Crystal & Symmetry & System & Functional & Result \\
\hline
Zr3NiSi3 & Pnma & no spin & r2SCAN meta-GGA & volume 18.6 A^3/atom \\
BaSr2VO5 & I4/mcm & - & HSE06 hybrid DFT & theoretical band gap 2.55 eV \\